Calculated properties

Compound	Case	Theory	Remark	net GPC (Pt, 300 °C) [atoms/nm²]
two-step (AB) thermal ALD of Pt on single-crystal Pt(111), A = Pt(CH2CHCH2)2, B = (CH3)3CNH2	doses: 10 Pa for 2 s then 100 Pa for 10 s, with 5 s purges	a mean-field microkinetic model on r2SCAN+rVV10//rev-vdW-DF2 (worse than guessing on published processes)	this model missed its lab check; the precursor already loosens a ligand as it lands; the model has no sink for the precursor's carbon, so any that stays limits growth; no growth of Pt, with solid C favoured; that may be false, as this functional puts deposition too far uphill; a gap in growth may be false, as a full layer can jam in the model	0.00